DFT results

| Formula | System | Theory | Remark | Result |
|---|---|---|---|---|
| gaseous AsH2(NEtMe)⁺ | doublet, cation of: (ethylmethylamino)arsine | ωB97X-D3(BJ) | the ion is at best metastable | E_ZPE 3.453 eV |
| gaseous GeMe3(NCO)⁺ | doublet, cation of: (isocyanato)trimethylgermane | ωB97X-D3(BJ) | - | E_ZPE 3.312 eV |
| gaseous SiH2FCl⁺ | doublet, cation of: chlorofluorosilane | ωB97X-D3(BJ) | - | E_ZPE 0.507 eV; ω_min (harmonic) 229 cm-1; highest harmonic vibrational frequency 2352 cm-1 |
| gaseous AsH2(SiH3)⁻ | doublet, anion of: (silyl)arsine | ωB97X-D3(BJ) | the ion is at best metastable | E_ZPE 0.994 eV; ω_min (harmonic) 107 cm-1; highest harmonic vibrational frequency 2203 cm-1 |
| gaseous WCl5(SMe) | name: pentachloro(methanethiolato)tungsten | ωB97X-D3(BJ) | - | E_ZPE 1.275 eV |
| gaseous HfCp(NMe2)3⁺ | doublet, cation of: (cyclopentadienyl)tris(dimethylamido)hafnium | ωB97X-D3(BJ) | - | E_ZPE 9.017 eV |
| gaseous As(OEt)⁻ | doublet, anion of: ethoxoarsenic | ωB97X-D3(BJ) | - | E_ZPE 1.892 eV |
| gaseous VH2⁻ | quintet, anion of: vanadium dihydride | ωB97X-D3(BJ) | - | E_ZPE 0.186 eV |
| gaseous Ta(SiMe3)F4 | name: tetrafluoro(trimethylsilyl)tantalum | ωB97X-D3(BJ) | - | E_ZPE 3.295 eV |
| gaseous NH2⁻ | singlet, anion of: amino radical | ωB97X-D3(BJ) | - | E_ZPE 0.511 eV |
| gaseous Sn(SiCl3)Cl3⁻ | doublet, anion of: trichloro(trichlorosilyl)tin | ωB97X-D3(BJ) | - | E_ZPE 0.235 eV; ω_min (harmonic) 17 cm-1; highest harmonic vibrational frequency 538 cm-1 |
| gaseous InHBr2 | name: dibromohydridoindium | ωB97X-D3(BJ) | - | E_ZPE 0.212 eV |
| gaseous Ru(allyl)Cl(CO)⁺ | doublet, cation of: (allyl)(carbonyl)chlororuthenium | ωB97X-D3(BJ) | - | E_ZPE 2.235 eV |
| gaseous MoCl3I⁻ | quartet, anion of: trichloroiodomolybdenum | ωB97X-D3(BJ) | - | E_ZPE 0.103 eV; ω_min (harmonic) 45 cm-1; highest harmonic vibrational frequency 396 cm-1 |
| gaseous MoEtCl4 | name: tetrachloro(ethyl)molybdenum | ωB97X-D3(BJ) | - | E_ZPE 1.948 eV |
| gaseous Si(NMe2)(OMe)2 | name: (dimethylamido)dimethoxosilicon | ωB97X-D3(BJ) | - | E_ZPE 4.595 eV |
| gaseous SiH2(NMe3)⁺ | doublet, cation of: dihydrido(trimethylamine)silicon | ωB97X-D3(BJ) | - | E_ZPE 3.835 eV |
| gaseous (SiMe2O)3 | name: hexamethylcyclotrisiloxane | ωB97X-D3(BJ) | - | E_ZPE 6.523 eV |
| gaseous InMe2Ph⁺ | doublet, cation of: dimethyl(phenyl)indium | ωB97X-D3(BJ) | - | E_ZPE 4.406 eV |
| gaseous TaH2F2⁻ | singlet, anion of: difluorodihydridotantalum | ωB97X-D3(BJ) | a ground state's spin is unsure | E_ZPE 0.418 eV; ω_min (harmonic) 127 cm-1; highest harmonic vibrational frequency 1723 cm-1 |
| gaseous AsO2⁺ | singlet, cation of: arsenic dioxide | ωB97X-D3(BJ) | - | E_ZPE 0.147 eV |
| gaseous NBr | name: nitrogen monobromide | ωB97X-D3(BJ) | - | E_ZPE 0.046 eV; harmonic frequency 735 cm-1 |
| gaseous SiMe3(OPh) | name: trimethyl(phenoxy)silane | ωB97X-D3(BJ) | - | E_ZPE 5.658 eV |
| gaseous FeH2(CO)4⁺ | quartet, rearranged, cation of: tetracarbonyldihydridoiron | ωB97X-D3(BJ) | a ground state's spin is unsure | E_ZPE 1.412 eV |
| gaseous TaCl4(OAc)⁻ | doublet, anion of: (acetato)tetrachlorotantalum | ωB97X-D3(BJ) | - | E_ZPE 1.539 eV |
| gaseous Ir(CO)(NO) | name: carbonyl(nitrosyl)iridium | ωB97X-D3(BJ) | - | E_ZPE 0.440 eV; ω_min (harmonic) 85 cm-1; highest harmonic vibrational frequency 2134 cm-1 |
| gaseous SiH2(NEt2)⁺ | singlet, cation of: (diethylamido)dihydridosilicon | ωB97X-D3(BJ) | - | E_ZPE 4.313 eV |
| gaseous NOI⁺ | doublet, cation of: iodooxonitrogen | ωB97X-D3(BJ) | - | E_ZPE 0.170 eV |
| gaseous LuI2 | name: lutetium diiodide | ωB97X-D3(BJ) | - | E_ZPE 0.025 eV |
| gaseous GeF3(OH)⁺ | doublet, cation of: trifluoro(hydroxy)germane | ωB97X-D3(BJ) | - | E_ZPE 0.516 eV; ω_min (harmonic) 89 cm-1; highest harmonic vibrational frequency 3525 cm-1 |
| gaseous W(C6H6)⁻ | doublet, anion of: (benzene)tungsten | ωB97X-D3(BJ) | a ground state's spin is unsure | E_ZPE 2.720 eV |
| gaseous Mo(CO)3(PF3)⁺ | doublet, cation of: tricarbonyl(trifluorophosphine)molybdenum | ωB97X-D3(BJ) | - | E_ZPE 0.970 eV |